[DFT (r2SCAN)] rhombohedral CuGeAsSe (space group R3m, rhombohedral): compliances at 0 K (S11 + S12) = 7.12 1/TPa, compliances at 0 K (S13) = -2.01 1/TPa, compliances at 0 K (S33) = 8.34 1/TPa
[DFT (r2SCAN)] T′-La2CuO4 (space group I4/mmm): compliances at 0 K (S11 + S12) = 3.09 1/TPa, compliances at 0 K (S13) = -0.99 1/TPa, compliances at 0 K (S33) = 5.24 1/TPa
[DFT (r2SCAN)] β-NaFeO2-type MgSiN2: compliances at 0 K (S11) = 3.90 1/TPa, compliances at 0 K (S22) = 4.37 1/TPa, compliances at 0 K (S33) = 3.42 1/TPa, compliances at 0 K (S12) = -1.70 1/TPa, compliances at 0 K (S13) = -0.27 1/TPa, compliances at 0 K (S23) = -1.10 1/TPa
[DFT (r2SCAN)] orthorhombic Co2N (space group Pnnm, orthorhombic): compliances at 0 K (S11) = 6.53 1/TPa, compliances at 0 K (S22) = 5.43 1/TPa, compliances at 0 K (S33) = 4.61 1/TPa, compliances at 0 K (S12) = -2.75 1/TPa, compliances at 0 K (S13) = -1.67 1/TPa, compliances at 0 K (S23) = -1.12 1/TPa
[DFT (r2SCAN)] hexagonal Ta3AlC2 (space group P6_3/mmc, hexagonal): compliances at 0 K (S11 + S12) = 2.05 1/TPa, compliances at 0 K (S13) = -0.71 1/TPa, compliances at 0 K (S33) = 3.05 1/TPa
[DFT (r2SCAN)] tetragonal Be2SnGeAs4 (space group I-4, tetragonal): compliances at 0 K (S11 + S12) = 7.44 1/TPa, compliances at 0 K (S13) = -2.72 1/TPa, compliances at 0 K (S33) = 10.2 1/TPa
[DFT (r2SCAN)] hexagonal Ti5Si3: compliances at 0 K (S11 + S12) = 2.56 1/TPa, compliances at 0 K (S13) = -0.49 1/TPa, compliances at 0 K (S33) = 3.79 1/TPa
[DFT (r2SCAN)] tetragonal Co3Pt5 (space group P4/mmm, tetragonal): compliances at 0 K (S11 + S12) = 2.70 1/TPa, compliances at 0 K (S13) = -1.44 1/TPa, compliances at 0 K (S33) = 4.71 1/TPa
[DFT (r2SCAN)] tetragonal Ba2ZnGe2OS6 (space group P-42_1m, tetragonal): compliances at 0 K (S11 + S12) = 11.2 1/TPa, compliances at 0 K (S13) = -4.35 1/TPa, compliances at 0 K (S33) = 17.3 1/TPa
[DFT (r2SCAN)] tetragonal CaCuO2 (space group P4/mmm, tetragonal): compliances at 0 K (S11 + S12) = 2.14 1/TPa, compliances at 0 K (S13) = -0.35 1/TPa, compliances at 0 K (S33) = 5.26 1/TPa
[DFT (r2SCAN)] hexagonal Mn3Al9Si (space group P6_3/mmc, hexagonal): compliances at 0 K (S11 + S12) = 3.50 1/TPa, compliances at 0 K (S13) = -0.82 1/TPa, compliances at 0 K (S33) = 5.04 1/TPa
[DFT (r2SCAN)] theta-TaN (space group P-6m2): compliances at 0 K (S11 + S12) = 1.21 1/TPa, compliances at 0 K (S13) = -0.21 1/TPa, compliances at 0 K (S33) = 1.25 1/TPa
[DFT (r2SCAN)] MAX-phase Ti2GaC: compliances at 0 K (S11 + S12) = 2.78 1/TPa, compliances at 0 K (S13) = -0.65 1/TPa, compliances at 0 K (S33) = 3.83 1/TPa
[DFT (r2SCAN)] orthorhombic WGe2 (space group Pnma, orthorhombic): compliances at 0 K (S11) = 3.65 1/TPa, compliances at 0 K (S22) = 3.78 1/TPa, compliances at 0 K (S33) = 2.85 1/TPa, compliances at 0 K (S12) = -0.96 1/TPa, compliances at 0 K (S13) = -0.61 1/TPa, compliances at 0 K (S23) = -0.80 1/TPa